First-principles data

tetragonal FeNiPt2 (P4/mmm), (111) slab
functional: learned potential, on a structure that it relaxed and DFT didn't
ΔE_C* (MLFF energy and relaxation, not DFT-relaxed): 2.50 eV
ΔE_O* (MLFF energy and relaxation, not DFT-relaxed): 0.45 eV
adsorption energy of C relative to that of O from a machine-learned potential, on a structure relaxed with that potential rather than DFT: 2.05 eV

orthorhombic HfTiIn5 (Cmmm)
functional: DFT-r2SCAN
modulus of rigidity (G): 51 GPa
Young's modulus: 125 GPa